binary-encounter-Bethe (BEB) theory on G0W0 levels//ωB97X-D3(BJ) predicts that gaseous SnH3I (name: trihydridoiodotin) (remark: not checked against measurements) has a rate coefficient for ionization by electron impact (Maxwell–Boltzmann distribution, k_BT_e = 2 eV) of 5.2e-16 m³/s, a rate coefficient for ionization by electron impact (Maxwell–Boltzmann distribution, k_BT_e = 3 eV) of 3.9e-15 m³/s, a rate coefficient for ionization by electron impact (Maxwell–Boltzmann distribution, k_BT_e = 5 eV) of 2.2e-14 m³/s and a rate coefficient for ionization by electron impact (Maxwell–Boltzmann distribution, k_BT_e = 10 eV) of 9.9e-14 m³/s.
binary-encounter-Bethe (BEB) theory on G0W0 levels//ωB97X-D3(BJ) predicts that gaseous NiH(dmamp) (name: (1-dimethylamino-2-methyl-2-propoxo)hydridonickel) (remark: not checked against measurements) has a rate coefficient for ionization by electron impact (Maxwell–Boltzmann distribution, k_BT_e = 2 eV) of 5.6e-16 m³/s, a rate coefficient for ionization by electron impact (Maxwell–Boltzmann distribution, k_BT_e = 3 eV) of 4.3e-15 m³/s, a rate coefficient for ionization by electron impact (Maxwell–Boltzmann distribution, k_BT_e = 5 eV) of 2.8e-14 m³/s and a rate coefficient for ionization by electron impact (Maxwell–Boltzmann distribution, k_BT_e = 10 eV) of 1.5e-13 m³/s.